{"compound": "Pt(111) on C(110) (diamond structure)", "method": "r2SCAN+rVV10 with HSE06 band edges", "n-SBH [eV]": 3.97}
{"compound": "a-Ba0.5Si0.5O1.29N0.14/GaN insulator-semiconductor interface", "method": "r2SCAN with hybrid band edges", "remark": "a learned potential made the glass", "ΔE_v (semiconductor relative to the insulator) [eV]": 0.36}
{"compound": "IrGe–InAlAs2(001) interface", "method": "r2SCAN with HSE06 band edges", "remark": "this method failed a lab check: a barrier's change between two contacts on one III–V crystal; this method failed a lab check: a barrier's change between two nitrides or other such compounds on Si or Ge", "n-SBH [eV]": 0.69, "p-SBH [eV]": 0.67}
{"compound": "CoSi2(111) on top of Ru5Si3(010)", "method": "r2SCAN+rVV10", "work of separation W_sep [J m-2]": 3.61, "shortest distance across the interface [Å]": 2.25, "contact potential difference Φ(film) − Φ(substrate) [eV]": 0.53}
{"compound": "HfRh–3C-SiC(110) interface", "method": "r²SCAN", "interfacial energy per unit area (γ_int) [J m-2]": 0.15}
{"compound": "Nb(110) on HfSiO4(100) (zircon structure)", "method": "r2SCAN+rVV10", "remark": "this method failed its lab check", "work of separation W_sep [J m-2]": 1.66, "work of adhesion (limited to the metal's work of cohesion) [J m-2]": 1.66, "Young–Dupré contact angle [°]": 109}
{"compound": "Sc2Te3(001)/Pb2ZrTiO6(100) [perovskite (110)] junction", "method": "r2SCAN+rVV10 with HSE06 band edges", "ΔE_v (film relative to the substrate) [eV]": 2.66}
{"compound": "Si0.71875Ge0.28125/Si0.46875Ge0.53125 on Si(001)", "method": "HSE06 + spin-orbit coupling", "ΔE_c (second layer relative to the first layer) [eV]": 0.100, "ΔE_v (first layer relative to the second layer) [eV]": -0.257, "calculated bandgap of the first layer [eV]": 0.915, "calculated bandgap of the second layer [eV]": 0.758}
{"compound": "crystalline Au3W on a-Al2O3", "method": "r²SCAN", "remark": "a learned potential made the glass; this method failed its lab check", "EWF [eV]": 4.586}
{"compound": "Si1−xGex (x = 0.40625)/Si1−xSnx (x = 0.03125) heterostructure, strained to Ge (001)", "method": "HSE06 + spin-orbit coupling", "ΔE_c (second layer relative to the first layer) [eV]": -0.265, "ΔE_v (first layer relative to the second layer) [eV]": 0.151, "calculated bandgap of the first layer [eV]": 0.614, "calculated bandgap of the second layer [eV]": 0.500}
{"compound": "Pd2Si–InAs(100) interface", "method": "r²SCAN", "interfacial energy per unit area (γ_int) [J m-2]": 0.78}
{"compound": "β-(AlxGa1−x)2O3 (x = 0.125)/β-Ga2O3 heterostructure, strained to β-In0.25Ga1.75O3 (−201)", "method": "a dielectric-dependent hybrid + spin-orbit coupling", "ΔE_c (second layer relative to the first layer) [eV]": -0.166, "calculated bandgap of the first layer [eV]": 4.966, "calculated bandgap of the second layer [eV]": 4.803}
{"compound": "Fd-3m TiW(111) [bcc (111)] on P63mc ZnS(0001)A [4H polytype]", "method": "r2SCAN+rVV10 with HSE06 band edges", "remark": "this method failed a lab check: a barrier's change between two metals on one substrate", "n-SBH [eV]": 1.13, "p-SBH [eV]": 2.31}
{"compound": "Pnnm Pd2B(110) on P212121 KAs(001)", "method": "r2SCAN+rVV10", "remark": "this method failed a lab check: work of separation", "work of separation W_sep [J m-2]": 1.35}
{"compound": "KNbO3/KTaO3 heterostructure, strained to SrSnO3 (001)", "method": "a dielectric-dependent hybrid + spin-orbit coupling", "remark": "this method failed a lab check: barrier for electrons", "ΔE_c (second layer relative to the first layer) [eV]": 0.646}
{"compound": "film of NiAl(110) on Ag2O(110)", "method": "r2SCAN+rVV10 with HSE06 band edges", "remark": "this method failed a lab check: a barrier's change between two metals on one substrate", "n-SBH [eV]": 0.04, "p-SBH [eV]": 0.99}
{"compound": "HfGa3–6H-SiC(0001) interface", "method": "r2SCAN with HSE06 band edges", "remark": "this method failed its lab check", "n-SBH [eV]": 0.99, "p-SBH [eV]": 1.92}
{"compound": "Sc3CoC4 on AlN(0001)", "method": "r²SCAN", "interfacial energy per unit area (γ_int) [J m-2]": 1.82}
{"compound": "B in place of Si at the interface of TaSi2(10-10) on Si(001)", "system": "1.12×10¹⁴ per cm²", "method": "r²SCAN", "remark": "a nearly equal site gives another shift; the contact is strongly strained; the reference site may not be converged; an idealized interface; this method failed its lab check", "ΔE_seg (bulk Si → interface) [eV]": -0.66, "ΔE_seg (TaSi2 bulk → interface) [eV]": -0.71, "relative solute energy in bulk TaSi2 (solute in bulk Si taken as zero) [eV]": 0.06}
{"compound": "largely disordered RuZr on a-Al2O3, with 4.5 interfacial O atoms per nm²", "method": "r²SCAN", "remark": "a learned potential made the glass", "work function Φ of the detached electrode [eV]": 3.747}
{"compound": "Hf–6H-SiC(000-1) interface", "method": "r²SCAN", "interfacial energy per unit area (γ_int) [J m-2]": -0.83}
{"compound": "TiSe on AlN(0001)", "method": "r²SCAN", "interfacial energy per unit area (γ_int) [J m-2]": 1.61}
{"compound": "ThSe(100) on top of Hf2N2S(0001)", "method": "r2SCAN+rVV10", "remark": "this method failed a lab check: work of separation", "work of separation W_sep [J m-2]": 1.40}
{"compound": "CsCl(100) on top of Y2SiO5(10-1)", "method": "r2SCAN+rVV10", "work of separation W_sep [J m-2]": 0.74, "shortest distance across the interface [Å]": 2.66, "interface dipole Δ [eV]": 0.67}